Calculated properties

Ba2Mg6Si3 (space group P-62m) was studied in phonons alone in r²SCAN, at 300 K, where its electron mean free path λ at room temperature (r2SCAN, with any SOC correction) equals 3.7 nm and its phonon-limited electrical resistivity at room temperature (r2SCAN, including any spin-orbit correction) equals 114.68 μΩ cm.